{"formula": "tetragonal Ir5Rh", "sg": "P4/mmm", "xc": "PBEsol+DMFT", "calculated band-gap energy [eV]": 0.00}